DFT results

* CsAg2PS4 in I222: r2SCAN+rVV10 shifted to the HSE06 gap long-wavelength refractive index 2.24, electronic dielectric constant 5.02, refractive index n (λ = 589 nm) 2.34, optical birefringence (λ → ∞) 0.099, optical anisotropy Δn (589 nm) 0.104, E_onset (direct absorption, α = 1/μm) 3.48 eV
* Y4GeTeS2 in P2/m: DFT (r2SCAN) real part ε1 of the complex permittivity for 633 nm light 3.2, imaginary permittivity ε″ at 633 nm 8.0